| Compound | System | Functional | Remark | log10 of the equilibrium fractional coverage by the intact molecule at 250 °C, ignoring reactions |
|---|---|---|---|---|
| dried amorphous SiO2, with strained, exposed Si and 1.4 free OH per nm² | SiH4 adsorbed, 1.45 nm² cell, gas at 10 Pa | transition-state theory on ωB97M-V//r²SCAN+rVV10 | not checked against measurements; one patch of a glass that a learned potential made; the slab has a lower form | -7.1 |